DFT results

At the HSE06 level, Sn on Zn's site in wurtzite ZnO (P63mc) (charge +1, spin 1/2, about C3v symmetry, nucleus: Zn with 4 O at 1.95 to 2.04 Å, 3.31 Å from the atom with the most spin, mean of 3 alike) (remark: probably depends on the cell's size; the isotropic part lacks core polarization) shows an a_iso(⁶⁷Zn) of 16.7 MHz and a Zn-67 anisotropic HFCC A_dip (A∥ = A_iso + 2A_dip) of 0.27 MHz.